DFT results

Within PBEsol, the Mo monomer on Cu(100) with a quarter of the first-layer atoms replaced by Ti (remark: the same calculation in r2SCAN+rVV10 missed its lab check on metal adatoms; the added element's arrangement is assumed; one such structure, met by chance) is found to have an adsorption energy of the atom from vacuum, after it has incorporated into or reconstructed the surface of -4.880 eV. Within r2SCAN+rVV10, Ru/Cu(2 ML)/Ir(111) (single adatom, pseudomorphic film) (remark: this method missed its lab check on metal adatoms; the added element's arrangement is assumed; one such structure, met by chance) is found to have an adsorption energy of the atom from vacuum, after it has incorporated into or reconstructed the surface of -4.609 eV. Within r2SCAN+rVV10, Cu/Al(2 ML)/Ru(0001) (single adatom, pseudomorphic film) (remark: this method missed its lab check on metal adatoms; probably depends on the cell's size; the added element's arrangement is assumed; one such structure, met by chance) is found to have an adsorption energy of the atom from vacuum, after it has incorporated into or reconstructed the surface of -4.785 eV.